DFT results

anatase (TiO2), interstitial H atom complexed with substitutional N on the O site, charge +1, spin 1/2, about Cs symmetry, nucleus: Ti with 5 O at 1.87 to 1.99 Å and 1 N at 2.07 Å, 2.07 Å from the atom with the most spin, mean of 2 alike
functional: DD-PBE0 on HSE06 geometries
remark: this charge is never the stable one
isotropic part of the ⁴⁷Ti hyperfine tensor: 2.66 MHz
dipolar hyperfine constant T for ⁴⁷Ti (A∥ = a_iso + 2T): 0.20 MHz
quadrupole coupling constant eQV_zz/h for titanium-47: -19.3 MHz
∫(ρ↑ − ρ↓) dV over the atom's Voronoi cell: -0.023 electrons